orthorhombic titanium molybdenum germanide TiMoGe [Pnma, No. 62], +1% uniaxial deformation along [010]; PET-OMat-S (machine-learned potential); strain-induced change in total energy: 0.696 meV/atom; uniaxial normal stress (compression negative): 1.406 GPa